Calculated properties

Compound & Symmetry & Method & Pressure derivative of the average refractive index (dn/dP) [10⁻³ per GPa] & Maximum stress-optic coefficient [per TPa] & Highest AO figure of merit for longitudinal acoustic waves [10⁻¹⁵ s³/kg] \\
\hline
thallium tin fluoride (Tl₂SnF₆) & No. 164 & r2SCAN+rVV10 & 16.37 & 14.66 & 15.22 \\